Calculated properties

Task: estimate the hybrid DFT (HSE06) result for phosphorus substituting for antimony in Ga3In3As5Sb [#25] (1 in 4).
Answer: theoretical widest DOS gap near the Fermi level EF 0.528 eV and theoretical gap between the highest occupied and lowest unoccupied levels 0.528 eV

Task: estimate the DFT (r2SCAN) result for CdSnSTe [#59].
Answer: V/N 26.4 A^3/atom

Task: estimate the LDA+SOC result for chromium cobalt germanide (CrCo2Ge) [#225].
Answer: average DOS within approximately ±0.2 eV of the Fermi level 0.765 states/eV per atom, largest local magnetic moment (spin contribution) 2.044 μB and maximum absolute m_orb over all atomic sites 0.027 μB

Task: estimate the DFT-PBEsol result for a slab model of the (100) surface of molybdenum cobalt boride (Mo2CoB2) (about 11 Å thick, with Rh for the outermost Co).
Answer: average DOS within approximately ±0.2 eV of the Fermi level 0.709 states/eV per atom

Q: What does DFT (LDA) give for beryllium substituting for germanium in rutile GeO2 [#136] (1 in 8) (remark: doubtful: the moment doesn't fit the electron count, so bands are partly filled on this k-mesh)?
A: The total magnetization of the cell is 0.783 μB and the largest local magnetic moment (spin contribution) is 0.066 μB.

Task: estimate the TASK result for the (001) surface of chromium arsenide (Cr2As) [#129] (18.7 Å film) (remark: doubtful).
Answer: average DOS within approximately ±0.2 eV of the Fermi level 0.682 states/eV per atom, spin polarization near EF 51.60 % and largest local magnetic moment (spin contribution) 3.615 μB

Task: estimate the HISS+SOC result for the (001) surface of rubidium cadmium chloride (Rb3Cd2Cl7) [#139] (13.1 Å film).
Answer: ionization potential (IP) 7.30 eV

Q: What does r2SCAN+D3(BJ) give for BaAsF (110) [#63] (8.5 Å film) (remark: doubtful)?
A: The average DOS within approximately ±0.2 eV of the Fermi level is 0.318 states/eV per atom.

Task: estimate the DFT-PBEsol result for a neutral Ni vacancy in Sc5RuNi2 [I4/mcm] (32-atom cell, from the pure elements).
Answer: formation energy 1.27 eV

Q: What does HISS+SOC give for Cs3NaTe4 [Immm]?
A: The CBM effective mass is 0.27 m_0.

Q: What does DFT (r2SCAN) give for the (010) surface of Nb-W-Mo compound Nb2W2Mo [#42] (6.8 Å film)?
A: The average nearest-neighbor distance is 2.727 Å, the vertical distance between the film's topmost and bottommost nuclei is 4.624 Å and the smallest interatomic separation is 2.684 Å.

Q: What does DFT (r2SCAN) give for LuAlH6 [Fm-3m]?
A: The V/N is 13.1 A^3/atom.